Experimentally, unstrained PbO2 (β, P42/mnm) has an optical gap of 1.7 eV. According to r2SCAN+rVV10+SOC, pyrite-type lead(IV) oxide (under +3% shear between [110] and [001]) has a computed band gap of 0.00 eV.

In experiments on unstrained NbN (phase not stated), the band gap is 0 eV (a metal, no gap). According to mBJ, niobium mononitride (NbN) (space group I4₁md, No. 109) ((001) biaxial strain, ε∥ = +2.4%, ε⊥ = 0) has a computed band gap of 0.59 eV.